r²SCAN+rVV10 run on C4H10ClN [Pnma] finished: density-of-states mass of conduction electrons = 1.1 m₀, conduction-band effective DOS at room temperature = 2.7e+19 cm⁻³, energy separation between the two lowest conduction bands = 0.47 eV, hole effective mass = 5.2 m₀, valence band DOS mass = 8.2 m₀, VB effective density of states at room temperature = 5.9e+20 cm⁻³
r2SCAN meta-GGA run on Li2Y2NpS6 [C2/m] finished: density-of-states mass of conduction electrons = 7.3 m₀, conduction-band effective DOS at room temperature = 4.9e+20 cm⁻³, energy separation to the next conduction band of the same spin = 0.00 eV, hole effective mass = 13 m₀, valence band DOS mass = 13 m₀, VB effective density of states at room temperature = 1.1e+21 cm⁻³
r²SCAN+rVV10 run on AcMgPbI [R-3m] finished: density-of-states mass of conduction electrons = 1.2 m₀, conduction-band effective DOS at room temperature = 3.2e+19 cm⁻³, energy separation between the two lowest conduction bands = 0.21 eV, hole effective mass = 1.5 m₀, valence band DOS mass = 2.5 m₀, VB effective density of states at room temperature = 1e+20 cm⁻³
r²SCAN+U+rVV10 run on PbFeCl5 [C2/c] finished: density-of-states mass of conduction electrons = 17 m₀, conduction-band effective DOS at room temperature = 1.7e+21 cm⁻³, energy separation to the next conduction band of the same spin = 0.00 eV, hole effective mass = 0.66 m₀, valence band DOS mass = 2.8 m₀, VB effective density of states at room temperature = 1.2e+20 cm⁻³
r²SCAN+rVV10 run on C12H9ClN2O [P-1] finished: density-of-states mass of conduction electrons = 3.2 m₀, conduction-band effective DOS at room temperature = 1.4e+20 cm⁻³, energy separation between the two lowest conduction bands = 0.16 eV, hole effective mass = 4.8 m₀, valence band DOS mass = 7.5 m₀, VB effective density of states at room temperature = 5.1e+20 cm⁻³
r2SCAN meta-GGA run on ThOs4As12 [Im-3] finished: density-of-states mass of conduction electrons = 4.2 m₀, conduction-band effective DOS at room temperature = 2.2e+20 cm⁻³, energy separation between the two lowest conduction bands = 0.08 eV, hole effective mass = 0.35 m₀, valence band DOS mass = 0.35 m₀, VB effective density of states at room temperature = 5.2e+18 cm⁻³
r²SCAN+rVV10 run on C6H8CdN10S2 [P21/c] finished: density-of-states mass of conduction electrons = 4.2 m₀, conduction-band effective DOS at room temperature = 2.2e+20 cm⁻³, energy separation between the two lowest conduction bands = 0.00 eV, hole effective mass = 5.5 m₀, valence band DOS mass = 6.5 m₀, VB effective density of states at room temperature = 4.2e+20 cm⁻³
r²SCAN+rVV10 run on C11H7ClN4O [P-1] finished: density-of-states mass of conduction electrons = 8.8 m₀, conduction-band effective DOS at room temperature = 6.6e+20 cm⁻³, energy separation between the two lowest conduction bands = 0.00 eV, hole effective mass = 4.3 m₀, valence band DOS mass = 5.9 m₀, VB effective density of states at room temperature = 3.6e+20 cm⁻³
r²SCAN+rVV10 run on KGaTe2 [C2/c] finished: density-of-states mass of conduction electrons = 0.53 m₀, conduction-band effective DOS at room temperature = 9.6e+18 cm⁻³, energy separation between the two lowest conduction bands = 0.00 eV, hole effective mass = 1.4 m₀, valence band DOS mass = 2.6 m₀, VB effective density of states at room temperature = 1e+20 cm⁻³
r2SCAN meta-GGA run on V9S8 [P1] finished: density-of-states mass of conduction electrons = 7.9 m₀, conduction-band effective DOS at room temperature = 5.5e+20 cm⁻³, energy separation to the next conduction band of the same spin = 0.01 eV, hole effective mass = 2.7 m₀, valence band DOS mass = 3.8 m₀, VB effective density of states at room temperature = 1.8e+20 cm⁻³
r²SCAN+rVV10 run on K2USn2S6 [C2/m] finished: density-of-states mass of conduction electrons = 30 m₀, conduction-band effective DOS at room temperature = 4.1e+21 cm⁻³, energy separation between the two lowest conduction bands = 0.16 eV, hole effective mass = 1.3 m₀, valence band DOS mass = 4.6 m₀, VB effective density of states at room temperature = 2.5e+20 cm⁻³
r²SCAN+rVV10 run on K2HgBr2F2 [I4/mmm] finished: density-of-states mass of conduction electrons = 0.51 m₀, conduction-band effective DOS at room temperature = 9.2e+18 cm⁻³, energy separation between the two lowest conduction bands = 3.77 eV, hole effective mass = 2.8 m₀, valence band DOS mass = 9.2 m₀, VB effective density of states at room temperature = 7e+20 cm⁻³
r2SCAN meta-GGA run on K2RuO4 [Pnma] finished: density-of-states mass of conduction electrons = 18 m₀, conduction-band effective DOS at room temperature = 1.9e+21 cm⁻³, energy separation to the next conduction band of the same spin = 0.00 eV, valence band DOS mass = 20 m₀, VB effective density of states at room temperature = 2.2e+21 cm⁻³, energy offset ΔE to the next same-spin valence band = 0.00 eV
r²SCAN+U run on MoSiP3O11 [R-3c] finished: density-of-states mass of conduction electrons = 18 m₀, conduction-band effective DOS at room temperature = 1.9e+21 cm⁻³, energy separation to the next conduction band of the same spin = 0.00 eV, valence band DOS mass = 25 m₀, VB effective density of states at room temperature = 3.2e+21 cm⁻³, energy offset ΔE to the next same-spin valence band = 0.00 eV
r²SCAN+rVV10 run on C4H3Br3N2 [P-1] finished: density-of-states mass of conduction electrons = 2.8 m₀, conduction-band effective DOS at room temperature = 1.2e+20 cm⁻³, energy separation between the two lowest conduction bands = 0.07 eV, hole effective mass = 5.3 m₀, valence band DOS mass = 4.2 m₀, VB effective density of states at room temperature = 2.2e+20 cm⁻³
r²SCAN+U run on Ni5(PO4)4 [P-1] finished: density-of-states mass of conduction electrons = 14 m₀, conduction-band effective DOS at room temperature = 1.3e+21 cm⁻³, energy separation to the next conduction band of the same spin = 0.00 eV, hole effective mass = 5.7 m₀, valence band DOS mass = 5.2 m₀, VB effective density of states at room temperature = 3e+20 cm⁻³